Crystal & Symmetry & Functional & Remark & E_form [eV atom⁻¹] \\
\hline
YScMg6 & P4/mmm & PET-MAD-S 1.6 (machine-learned potential) & - & -0.05 \\
InNiSb & #216 & HSE06 & - & -0.25 \\
Mg4SSe3 & #25 & PET-OMat-S+D3(BJ) (machine-learned potential) & - & -1.29 \\
RuYF6 & #166 & WC & doubtful: it includes the strain energy of another functional's geometry & -2.68 \\